First-principles data

SbP₃O₄F₄ [P1] | rVV10 | hole mass (harmonic mean over directions) 1.971 m_e | shear modulus (Hill average) 7.54 GPa | Young's modulus (Hill average) 19.67 GPa | Poisson's ratio (Hill average) 0.305